{"compound": "Si(110) [Fd-3m]/AlGaN₂(100) [Pmc2₁] [wurtzite (11-20)] interface", "method": "r2SCAN+rVV10", "work of separation (WoS) [J m-2]": 2.62, "shortest interatomic distance across the interface [Å]": 1.79, "potential step due to the interface dipole [eV]": 0.70}
{"compound": "F-43m NiMnSb(110) on Pm-3m Po(110)", "method": "r2SCAN+rVV10", "work of separation (WoS) [J m-2]": 1.33, "shortest interatomic distance across the interface [Å]": 2.61, "V_CPD [eV]": -0.05}